Compound; Case; Theory; Remark; Initial-state contribution to the Zn 1s binding energy shift from the average over Zn atoms in the defect-free film [eV]; Initial-state contribution to the Zn 1s binding energy shift, referenced to the same atom with no defect present [eV]
non-crystalline In-Zn oxide of metal composition In:Zn = 1:1; "Zn atom (bonded to 4 O; 2.85 Å from the defect) at interstitial H (charge +1; as a hydroxyl; nearest metals In at 2.6 Å, In at 2.6 Å, In at 2.8 Å, Zn at 2.9 Å and Zn at 3.1 Å)"; r2SCAN; "not checked against measurements; a learned potential made the glass; without the cell's charged background, about 0.2 eV higher per unit of positive charge; with the core hole its sign may differ"; -0.05; -0.23
amorphous In-Ga-Zn-O (In:Ga:Zn = 1:2:1); "Zn atom (neighbours O at 1.91, 1.96, 2.04 and 2.05 Å; nearest metal Ga at 2.98 Å; 2.41 Å from the defect) at interstitial H (charge +1; as a hydroxyl; nearest metals Zn at 2.4 Å, Ga at 2.5 Å, In at 2.7 Å, Zn at 2.8 Å and Zn at 2.9 Å)"; r2SCAN; "not checked against measurements; a learned potential made the glass; without the cell's charged background, about 0.2 eV higher per unit of positive charge; with the core hole its sign may differ"; 0.83; 0.43
amorphous Ga-Zn oxide (Ga:Zn = 1:2); "Zn atom (bonded to 4 O; 3.32 Å from the defect) at an O vacancy holding one H (charge -1; as H on metal; the missing O was bonded to 1 Ga and 3 Zn; nearest metals Zn at 1.3 Å, Ga at 1.7 Å, Zn at 2.0 Å, Zn at 2.1 Å and Zn at 3.2 Å)"; r2SCAN; "not checked against measurements; a learned potential made the glass; it may ionize in a larger cell; metals trap two of the electrons, and in HSE06 such forms are almost never as stable as charge +1; without the cell's charged background, about 0.2 eV higher per unit of positive charge; with the core hole its sign may differ"; 0.05; -0.09
non-crystalline Ga-Zn oxide of metal composition Ga:Zn = 1:5; "Zn atom (bonded to 4 O; 2.43 Å from the defect) at an O vacancy with one H 2.6 Å away (charge -1; as H on metal; the missing O was bonded to 1 Ga and 2 Zn; the metals nearest to the vacant site are Zn at 1.4 Å, Zn at 1.5 Å, Zn at 1.8 Å, Ga at 2.5 Å and Zn at 2.9 Å)"; r2SCAN; "not checked against measurements; a learned potential made the glass; it may ionize in a larger cell; metals trap two of the electrons, and in HSE06 such forms are almost never as stable as charge +1; without the cell's charged background, about 0.2 eV higher per unit of positive charge; with the core hole its sign may differ"; 0.10; 0.19
amorphous In-Ga-Zn-O (In:Ga:Zn = 2:1:3); "Zn atom (bonded to 4 O; 3.59 Å from the defect) at an O vacancy (charge +2; the missing O was bonded to 2 Ga and 2 Zn; nearest metals Ga at 1.9 Å, Zn at 2.4 Å, Ga at 2.4 Å, Zn at 2.5 Å and Zn at 3.6 Å)"; r2SCAN; "not checked against measurements; a learned potential made the glass; includes a lasting rearrangement of the glass; without the cell's charged background, about 0.2 eV higher per unit of positive charge; with the core hole its sign may differ"; -0.23; -0.11
non-crystalline In-Zn oxide of metal composition In:Zn = 1:5; "Zn atom (bonded to 5 O; to 4 O without the defect; 2.57 Å from the defect) at interstitial H (charge +1; as a hydroxyl; nearest metals Zn at 2.2 Å, Zn at 2.4 Å, Zn at 2.6 Å, Zn at 2.7 Å and In at 2.8 Å)"; r2SCAN; "not checked against measurements; a learned potential made the glass; without the cell's charged background, about 0.2 eV higher per unit of positive charge; with the core hole its sign may differ"; -0.02; 0.05
amorphous In-Ga-Zn-O (In:Ga:Zn = 5:1:6); "Zn atom (bonded to 4 O; 2.65 Å from the defect) at an O vacancy with one H 2.1 Å away (charge -1; as H on metal; the missing O was bonded to 2 In and 2 Zn; the metals nearest to the vacant site are In at 1.4 Å, Zn at 2.2 Å, Zn at 2.6 Å, Zn at 2.7 Å and In at 2.7 Å)"; r2SCAN; "not checked against measurements; a learned potential made the glass; the structure isn't a minimum in HSE06; it may ionize in a larger cell; metals trap two of the electrons, and in HSE06 such forms are almost never as stable as charge +1; without the cell's charged background, about 0.2 eV higher per unit of positive charge; with the core hole its sign may differ"; 0.11; 0.22
amorphous In-Ga-Zn-O (In:Ga:Zn = 1:3:2); "Zn atom (bonded to 4 O; 3.15 Å from the defect) at an O vacancy (charge +2; the missing O was bonded to 1 In and 2 Ga; nearest metals In at 2.2 Å, Ga at 2.4 Å, Ga at 2.8 Å, Ga at 2.9 Å and Zn at 3.0 Å)"; r2SCAN; "not checked against measurements; a learned potential made the glass; without the cell's charged background, about 0.2 eV higher per unit of positive charge; with the core hole its sign may differ"; -0.09; 0.01
amorphous In-Zn oxide (In:Zn = 1:2); "Zn atom (bonded to 4 O; 3.16 Å from the defect) at an O vacancy holding one H (charge +1; as H on metal; the missing O was bonded to 4 Zn; nearest metals Zn at 1.9 Å, Zn at 1.9 Å, Zn at 2.4 Å, Zn at 3.1 Å and Zn at 3.2 Å)"; r2SCAN; "not checked against measurements; a learned potential made the glass; without the cell's charged background, about 0.2 eV higher per unit of positive charge; with the core hole its sign may differ"; -0.01; -0.08
amorphous In-Ga-Zn oxide (In:Ga:Zn = 1:3:6); "Zn atom (bonded to 4 O; 3.97 Å from the defect) at interstitial H (charge -1; as a hydroxyl; nearest metals Ga at 2.5 Å, Zn at 2.7 Å, Ga at 2.8 Å, Zn at 2.9 Å and In at 2.9 Å)"; r2SCAN; "not checked against measurements; a learned potential made the glass; metals trap two of the electrons, and in HSE06 such forms are almost never as stable as charge +1; includes a lasting rearrangement of the glass; without the cell's charged background, about 0.2 eV higher per unit of positive charge; with the core hole its sign may differ"; -0.21; 0.05
non-crystalline Ga-Zn oxide of metal composition Ga:Zn = 1:1; "Zn atom (neighbours O at 1.97, 2.00 and 2.06 Å; H at 1.58 Å; nearest metal Zn at 2.78 Å; 1.58 Å from the defect) at an O vacancy holding one H (charge +1; as H on metal; the missing O was bonded to 1 Ga and 2 Zn; nearest metals Zn at 1.6 Å, Zn at 1.9 Å, Ga at 2.8 Å, Ga at 3.2 Å and Ga at 3.4 Å)"; r2SCAN; "not checked against measurements; a learned potential made the glass; includes a lasting rearrangement of the glass; without the cell's charged background, about 0.2 eV higher per unit of positive charge; with the core hole its sign may differ"; 0.79; 0.76
amorphous In-Ga-Zn-O (In:Ga:Zn = 1:1:2); "Zn atom (bonded to 4 O; 3.82 Å from the defect) at an O vacancy holding two H (charge +2; as one H on metal and a hydroxyl; the missing O was bonded to 2 In and 2 Zn; nearest metals Zn at 1.9 Å, In at 2.2 Å, In at 2.5 Å, Zn at 2.6 Å and Ga at 3.3 Å)"; r2SCAN; "not checked against measurements; a learned potential made the glass; without the cell's charged background, about 0.2 eV higher per unit of positive charge; with the core hole its sign may differ"; 0.04; -0.10
non-crystalline In-Zn oxide of metal composition In:Zn = 1:3; "Zn atom (bonded to 4 O; 3.99 Å from the defect) at an O vacancy (charge 0; the missing O was bonded to 2 In and 1 Zn; nearest metals In at 2.0 Å, In at 2.1 Å, Zn at 2.6 Å, Zn at 2.8 Å and Zn at 3.4 Å)"; r2SCAN; "not checked against measurements; a learned potential made the glass; it may ionize in a larger cell; with the core hole its sign may differ"; -0.35; -0.03
amorphous In-Ga-Zn-O (In:Ga:Zn = 1:1:4); "Zn atom (bonded to 4 O; 3.98 Å from the defect) at interstitial H (charge +1; as a hydroxyl; nearest metals Zn at 2.3 Å, Ga at 2.4 Å, Zn at 2.5 Å, Ga at 2.6 Å and Zn at 3.1 Å)"; r2SCAN; "not checked against measurements; a learned potential made the glass; includes a lasting rearrangement of the glass; without the cell's charged background, about 0.2 eV higher per unit of positive charge; with the core hole its sign may differ"; -0.09; 0.01
amorphous In-Ga-Zn-O (In:Ga:Zn = 3:1:2); "Zn atom (neighbours O at 2.00, 2.06, 2.08, 2.15 and 2.15 Å; nearest metal Zn at 3.04 Å; 2.56 Å from the defect) at interstitial H (charge +1; as a hydroxyl; nearest metals In at 2.4 Å, In at 2.4 Å, Ga at 2.4 Å, Zn at 2.6 Å and Zn at 3.2 Å)"; r2SCAN; "not checked against measurements; a learned potential made the glass; without the cell's charged background, about 0.2 eV higher per unit of positive charge; with the core hole its sign may differ"; 0.07; 0.31
amorphous In-Ga-Zn-O (In:Ga:Zn = 3:2:1); "Zn atom (neighbours O at 2.01, 2.02, 2.04, 2.15 and 2.22 Å; nearest metal Ga at 2.96 Å; 3.84 Å from the defect) at an O vacancy (charge +2; the missing O was bonded to 1 In and 2 Ga; nearest metals Ga at 1.7 Å, In at 2.3 Å, Ga at 2.9 Å, Ga at 3.0 Å and In at 3.5 Å)"; r2SCAN; "not checked against measurements; a learned potential made the glass; without the cell's charged background, about 0.2 eV higher per unit of positive charge; with the core hole its sign may differ"; 0.19; 0.27